crystal & symmetry & system & functional & result \\
\hline
PtNiLiSb & P4/nmm, No. 129 & (100) surface plane, spin-unpolarized & DFT (PBEsol) & work function 4.1 eV \\
delafossite AgAlO2 & R-3m & carriers: electrons & full matrix elements in PBEsol, on HSE06's bands & μ$_n$ computed using full matrix elements 130 cm2/V·s \\